Simulation summary

* amorphous InGaZnO4 (cooled at 3 K/ps), Ga atom (bonded to 5 O; 3.83 Å from the defect) at an O vacancy holding one H (charge +1; as H on metal; the missing O was bonded to 3 In; nearest metals In at 1.9 Å, In at 2.2 Å, In at 2.3 Å, Ga at 2.9 Å and Ga at 3.5 Å): r2SCAN (remark: such values missed their lab check; a learned potential made the glass) nuclear quadrupole coupling constant C_Q of ⁷¹Ga 5.0 MHz, asymmetry parameter η of the electric field gradient tensor 0.22
* amorphous phase of In-Ga-Zn-O with 5:1:3 cation stoichiometry, Ga atom (bonded to 4 O; 2.98 Å from the defect) at interstitial H (charge +1; as a hydroxyl; nearest metals Zn at 2.4 Å, In at 2.7 Å, Ga at 2.8 Å, In at 2.8 Å and Zn at 3.0 Å): HSE06 on r2SCAN geometries (remark: such values missed their lab check; a learned potential made the glass) nuclear quadrupole coupling constant C_Q of ⁷¹Ga -13.7 MHz
* amorphous In-Ga-Zn oxide (In:Ga:Zn = 2:1:1), Ga atom (bonded to 5 O at 1.85 to 1.97 Å), defect-free, quenched sample 1: r2SCAN (remark: such values missed their lab check; a learned potential made the glass) nuclear quadrupole coupling constant C_Q of ⁷¹Ga 7.2 MHz, asymmetry parameter η of the electric field gradient tensor 0.54
* amorphous phase of In-Ga-Zn-O with 1:3:2 cation stoichiometry, Ga atom (bonded to 4 O; 3.82 Å from the defect) at an O vacancy (charge +2; the missing O was bonded to 1 In, 1 Ga and 1 Zn; nearest metals In at 2.2 Å, Ga at 2.5 Å, Zn at 2.7 Å, Zn at 3.0 Å and Ga at 3.8 Å): r2SCAN (remark: such values missed their lab check; a learned potential made the glass; includes a lasting rearrangement of the glass) nuclear quadrupole coupling constant C_Q of ⁷¹Ga 22.6 MHz, asymmetry parameter η of the electric field gradient tensor 0.45
* In-Ga-O in the amorphous phase (In:Ga at. ratio 3:1), Ga atom (bonded to 4 O; 3.99 Å from the defect) at interstitial H (charge -1; as H on metal; nearest metals In at 1.8 Å, In at 2.1 Å, In at 3.1 Å, In at 3.5 Å and In at 3.7 Å): LAK on r2SCAN geometries (remark: such values missed their lab check; a learned potential made the glass; usually not the lowest form at this charge) nuclear quadrupole coupling constant C_Q of ⁷¹Ga 17.6 MHz
* Ga-Zn-O in the amorphous phase (Ga:Zn at. ratio 1:1), Ga atom (neighbours O at 1.83, 1.83, 1.84 and 1.87 Å; nearest metal Zn at 3.10 Å; 2.27 Å from the defect) at interstitial H (charge +1; as a hydroxyl; nearest metals Ga at 2.3 Å, Zn at 2.3 Å, Ga at 2.4 Å, Ga at 2.6 Å and Zn at 2.8 Å): r2SCAN (remark: such values missed their lab check; a learned potential made the glass) nuclear quadrupole coupling constant C_Q of ⁷¹Ga 4.7 MHz, asymmetry parameter η of the electric field gradient tensor 0.63
* amorphous phase of In-Ga-Zn-O with 4:2:3 cation stoichiometry, Ga atom (bonded to 5 O at 1.86 to 2.14 Å), defect-free, quenched sample 3: r2SCAN (remark: such values missed their lab check; a learned potential made the glass) nuclear quadrupole coupling constant C_Q of ⁷¹Ga -18.2 MHz, asymmetry parameter η of the electric field gradient tensor 0.52
* Ga2O3 in the amorphous phase, Ga atom (bonded to 5 O; to 4 O without the defect; 2.56 Å from the defect) at interstitial H (charge -1; as a hydroxyl; nearest metals Ga at 2.6 Å, Ga at 2.6 Å, Ga at 2.8 Å, Ga at 2.9 Å and Ga at 3.1 Å): HSE06 on r2SCAN geometries (remark: such values missed their lab check; a learned potential made the glass; metals trap two of the electrons, and in HSE06 such forms are almost never as stable as charge +1; includes a lasting rearrangement of the glass) nuclear quadrupole coupling constant C_Q of ⁷¹Ga -17.1 MHz
* amorphous phase of In-Ga-Zn-O with 1:1:2 cation stoichiometry, Ga atom (bonded to 4 O; 3.44 Å from the defect) at an O vacancy holding one H (charge +1; as H on metal; the missing O was bonded to 2 In and 2 Zn; nearest metals Zn at 1.9 Å, In at 2.1 Å, In at 2.5 Å, Zn at 3.0 Å and Ga at 3.4 Å): HSE06 on r2SCAN geometries (remark: such values missed their lab check; a learned potential made the glass) nuclear quadrupole coupling constant C_Q of ⁷¹Ga 16.8 MHz
* In-Ga-O in the amorphous phase (In:Ga at. ratio 1:2), Ga atom (bonded to 5 O; 3.75 Å from the defect) at an O vacancy (charge +2; the missing O was bonded to 1 In and 2 Ga; nearest metals Ga at 1.7 Å, Ga at 1.9 Å, In at 2.2 Å, In at 3.2 Å and Ga at 3.5 Å): HSE06 on r2SCAN geometries (remark: such values missed their lab check; a learned potential made the glass) nuclear quadrupole coupling constant C_Q of ⁷¹Ga 15.6 MHz
* Ga-Zn-O in the amorphous phase (Ga:Zn at. ratio 1:5), Ga atom (bonded to 4 O; 3.57 Å from the defect) at an O vacancy holding one H (charge -1; as H on metal; the missing O was bonded to 1 Ga and 2 Zn; nearest metals Zn at 1.8 Å, Zn at 2.1 Å, Zn at 2.7 Å, Zn at 2.7 Å and Ga at 2.9 Å): HSE06 on r2SCAN geometries (remark: such values missed their lab check; a learned potential made the glass; metals trap two of the electrons, and in HSE06 such forms are almost never as stable as charge +1) nuclear quadrupole coupling constant C_Q of ⁷¹Ga 11.1 MHz
* amorphous Ga-Zn oxide (Ga:Zn = 5:1), Ga atom (bonded to 5 O at 1.83 to 2.15 Å), defect-free, quenched sample 1: HSE06 on r2SCAN geometries (remark: such values missed their lab check; a learned potential made the glass) nuclear quadrupole coupling constant C_Q of ⁷¹Ga -20.0 MHz
* amorphous phase of In-Ga-Zn-O with 2:2:1 cation stoichiometry, Ga atom (bonded to 4 O at 1.81 to 1.86 Å), defect-free, quenched sample 8: r2SCAN with semicore states (remark: such values missed their lab check; a learned potential made the glass) nuclear quadrupole coupling constant C_Q of ⁷¹Ga 10.7 MHz
* amorphous phase of In-Ga-Zn-O with 2:3:1 cation stoichiometry, Ga atom (neighbours O at 1.85, 1.86, 1.86 and 1.86 Å; nearest metal Zn at 2.99 Å; 2.24 Å from the defect) at an O vacancy (charge +2; the missing O was bonded to 1 In, 2 Ga and 1 Zn; nearest metals Ga at 1.9 Å, Ga at 2.2 Å, Zn at 2.3 Å, In at 2.7 Å and Ga at 3.0 Å): HSE06 on r2SCAN geometries (remark: such values missed their lab check; a learned potential made the glass) nuclear quadrupole coupling constant C_Q of ⁷¹Ga 17.2 MHz, asymmetry parameter η of the electric field gradient tensor 0.72
* amorphous phase of In-Ga-Zn-O with 1:2:1 cation stoichiometry, Ga atom (bonded to 4 O; 3.18 Å from the defect) (the lower in coupling of 2 such) at interstitial H (charge +1; as a hydroxyl; nearest metals Zn at 2.5 Å, Zn at 2.5 Å, Zn at 2.5 Å, Ga at 3.2 Å and Ga at 3.2 Å): r2SCAN (remark: such values missed their lab check; a learned potential made the glass) nuclear quadrupole coupling constant C_Q of ⁷¹Ga 11.7 MHz, asymmetry parameter η of the electric field gradient tensor 0.62
* amorphous In-Ga oxide (In:Ga = 1:1), Ga atom (bonded to 4 O; 3.82 Å from the defect) at an O vacancy (charge +2; the missing O was bonded to 3 In and 1 Ga; nearest metals In at 2.2 Å, Ga at 2.3 Å, In at 2.5 Å, In at 2.6 Å and Ga at 3.8 Å): HSE06 on r2SCAN geometries (remark: such values missed their lab check; a learned potential made the glass) nuclear quadrupole coupling constant C_Q of ⁷¹Ga -22.8 MHz
* amorphous phase of In-Ga-Zn-O with 1:3:6 cation stoichiometry, Ga atom (bonded to 4 O; 3.99 Å from the defect) at interstitial H (charge -1; as H on metal; nearest metals Ga at 1.6 Å, In at 2.4 Å, Zn at 2.9 Å, Ga at 2.9 Å and Ga at 3.0 Å): HSE06 on r2SCAN geometries (remark: such values missed their lab check; a learned potential made the glass; usually not the lowest form at this charge) nuclear quadrupole coupling constant C_Q of ⁷¹Ga 10.3 MHz
* amorphous In-Ga-Zn oxide (In:Ga:Zn = 3:2:1), Ga atom (bonded to 5 O; 2.80 Å from the defect) at interstitial H (charge -1; as a hydroxyl; nearest metals Zn at 2.3 Å, Ga at 2.5 Å, In at 2.7 Å, In at 2.7 Å and In at 2.7 Å): r2SCAN (remark: such values missed their lab check; a learned potential made the glass; it may ionize in a larger cell; metals trap two of the electrons, and in HSE06 such forms are almost never as stable as charge +1; includes a lasting rearrangement of the glass) nuclear quadrupole coupling constant C_Q of ⁷¹Ga 16.4 MHz, asymmetry parameter η of the electric field gradient tensor 0.44
* amorphous phase of In-Ga-Zn-O with 1:4:1 cation stoichiometry, Ga atom (bonded to 5 O; 3.62 Å from the defect) at interstitial H (charge -1; as H on metal; nearest metals Zn at 1.6 Å, Ga at 1.8 Å, Ga at 2.7 Å, Ga at 3.4 Å and Ga at 3.4 Å): r2SCAN (remark: such values missed their lab check; a learned potential made the glass; usually not the lowest form at this charge) nuclear quadrupole coupling constant C_Q of ⁷¹Ga -18.0 MHz, asymmetry parameter η of the electric field gradient tensor 0.26
* amorphous In-Ga oxide (In:Ga = 1:5), Ga atom (bonded to 5 O at 1.82 to 2.13 Å), defect-free, quenched sample 1: r2SCAN with semicore states (remark: such values missed their lab check; a learned potential made the glass) nuclear quadrupole coupling constant C_Q of ⁷¹Ga 14.3 MHz